Compound	Symmetry	System	Functional	Remark	Result	measured
monoclinic SnO2	C2, monoclinic	-	HSE06@PBE	-	calculated band gap 3.80 eV	SnO2 (phase not stated): band gap = 3.5 eV (approximate value, undoped n-type)
4H-Ge	-	-1.5% biaxial strain in the (0001) plane	PBEsol	-	calculated band gap 0.00 eV	-
tetragonal Zr2SrBaO6	P4/mmm, tetragonal	+1% biaxial strain in the (001) plane	rigid-ion Morse (force field)	-	strain energy per atom 3.788 meV/atom; average in-plane normal stress (+ tensile, − compressive) 4.053 GPa	-
Sn4Ge9Si3	Cm	-	HSE06	-	calculated band gap 0.20 eV	-
CaF2-type NiSi2	-	-1.2% uniaxial strain along [001]	GFN1-xTB (tight binding)	without LO-TO splitting	ω_max(Γ) 204 cm⁻¹	-
beta-WB	Cmcm	-	PBE	-	electronic DOS in a window of about ±0.2 eV centered on the Fermi energy 0.410 states/eV per atom; mean carrier speed at the Fermi energy 6.550 10⁵ m/s	-
SbIn3O6	R3	-	PBEsol	-	calculated smallest direct gap 1.677 eV	-
Mg4SSe2Te	Pm	-	PET-OMat-S (machine-learned potential)	-	minimum optical phonon frequency ω_min at the Γ point (imaginary modes negative) 47.36 cm⁻¹	-
CsZrCl3	P63/mmc	-	PET-OMat-S (machine-learned potential)	-	minimum optical phonon frequency ω_min at the Γ point (imaginary modes negative) -33.20 cm⁻¹	-
Co3NiSi8	C2/m	+3% biaxial strain in the (100) plane	r2SCAN	-	atomic volume 13.1 Å³ per atom	-
rhombohedral AlAuO2	R-3m, rhombohedral	-	PBE	without LO-TO splitting	ω_max(Γ) 674 cm⁻¹	-
KLaRu2O6	Amm2	+4.5% biaxial strain in the (001) plane	PBEsol	-	atomic volume 12.5 Å³ per atom	-
orthorhombic AlCu2Ag2	Immm, orthorhombic	+1.2% biaxial strain in the (100) plane	r2SCAN	-	lattice constant a 2.783 Å; b-axis length 3.722 Å; lattice parameter c 14.12 Å; D_calc 8.396 g cm⁻³; nearest-neighbor distance averaged over all atoms 2.661 Å; shortest Al–X distance (X in the first shell) 2.753 Å	-
trigonal SnGeSSe3	P3m1, trigonal	-	PET-OMat-S+D3(BJ) (machine-learned potential)	-	atomic volume 23.3 Å³ per atom	-
trigonal Al2In4As3Sb3	P3m1, trigonal	-	PBEsol	-	heat of formation -0.15 eV/atom	-
ThRu2Ge2	I4/mmm	+1.6% uniaxial strain along [110]	PBEsol	-	atomic volume 18.0 Å³ per atom	-